First-principles data

[a mean-field microkinetic model on optB88-vdW//rev-vdW-DF2 (worse than guessing on published processes)] thermal ALD of Mo on Mo(110) from MoH2(EtCp)2, then O2, then CH3OH, doses: 10 Pa for 2 s then 100 Pa for 10 s then 100 Pa for 10 s, with 5 s purges (remark: this model missed its lab check; the precursor already loosens a ligand as it lands; the model has no sink for the precursor's carbon, so any that stays limits growth; saturation is unsure, as dense layers rebuild the surface; no growth of Mo, with solid MoO2 favoured; that may be false, as this functional puts deposition too far uphill): net Mo gain per ALD cycle at a substrate temperature of 100 °C = 0.00 atoms/nm²